Formula & Symmetry & Theory & Shear modulus G [GPa] & Elastic modulus [GPa] \\
\hline
CaIr2Al2 & I4/mmm & r2SCAN & 44 & 119 \\